Task: estimate the SCAN result for SnSi<sub>2</sub>O<sub>6</sub> (C222) (remark: doubtful).
Answer: hole eff. mass (directional harmonic avg.) 1.970 m0